* lone W adatom on 1.5% biaxially compressed Cu(100): r²SCAN+rVV10 (remark: functionals disagree on its spin) dTS(ad–Cu), shortest, lowest-barrier hop 2.41 Å, zTS − z_top(clean) for the lowest-barrier hop 1.92 Å, net Bader charge at the saddle point of the lowest-energy hopping path 0.23 e, magnitude of the adatom's Hirshfeld magnetic moment (spin only) at the easiest hop's transition state 3.85 μ_B